Computed values

Calculations on FeW intermetallic [Pm-3m] with LDA (remark: doubtful: it includes the strain energy of another functional's geometry) yield an energy of mixing from W and Fe in the Im-3m structure of 152.6 meV/atom.